We ran GGA-PBEsol on tetragonal FNbO$_{3}$Tl$_{2}$ [I4mm, No. 107] ([100] axis strained uniaxially by -0.5%) and found that its strain-induced change in total energy is 0.232 meV atom⁻¹ and its uniaxial stress (+ tensile, − compressive) is -0.737 GPa.